tetragonal BaCa$_3$F$_4$Cl$_4$ [I4mm] by GGA-PBE → E$_f$ -3.17 eV per atom
2H-tungsten(IV) sulfide [P6$_3$/mmc] by PET-OMAD-S (machine-learned potential) (remark: doubtful: it includes the strain energy of another functional's geometry) → E$_f$ -0.91 eV per atom [experiment: formation enthalpy -259.4 kJ/mol (C7, 298.15 K)]